Calculated properties

DFT-r2SCAN predicts that interstitial Mg in monoclinic zirconium oxide (in the lowest form on its migration path) (remark: a rival form or path lies close; not checked against measurements) has a lowest principal value of the elastic dipole (positive if it expands the crystal) (charge +2, Fermi level at the valence band top) of -2.5 eV, a middle principal value of the elastic dipole (positive if it expands the crystal) (charge +2, Fermi level at the valence band top) of 9.1 eV and a highest principal value of the elastic dipole (positive if it expands the crystal) (charge +2, Fermi level at the valence band top) of 16.6 eV. DFT-HSE06 gives interstitial H in cubic yttrium(III) oxide [Ia-3] (in its lowest form at each charge) (remark: not checked against measurements) a lowest principal value of the elastic dipole (positive if it expands the crystal) (charge +1, Fermi level at the valence band top) of 0.2 eV, a middle principal value of the elastic dipole (positive if it expands the crystal) (charge +1, Fermi level at the valence band top) of 2.4 eV and a highest principal value of the elastic dipole (positive if it expands the crystal) (charge +1, Fermi level at the valence band top) of 4.8 eV. DD-r2SCAN gives Li on Ga's site next to a vacancy of O in β-Ga2O3 [C2/m] (in its lowest form at each charge) (remark: the supercell may bias an open shell's anisotropy; not checked against measurements) a lowest principal value of the elastic dipole (positive if it expands the crystal) (charge +1, Fermi level at the valence band top) of 2.3 eV, a middle principal value of the elastic dipole (positive if it expands the crystal) (charge +1, Fermi level at the valence band top) of 3.3 eV and a highest principal value of the elastic dipole (positive if it expands the crystal) (charge +1, Fermi level at the valence band top) of 6.1 eV. DD-r2SCAN predicts that a complex of interstitial F and interstitial H in bixbyite indium sesquioxide (in its lowest form at each charge) (remark: not checked against measurements) has a lowest principal value of the elastic dipole (positive if it expands the crystal) (charge 0) of 6.1 eV, a middle principal value of the elastic dipole (positive if it expands the crystal) (charge 0) of 11.9 eV and a highest principal value of the elastic dipole (positive if it expands the crystal) (charge 0) of 15.1 eV.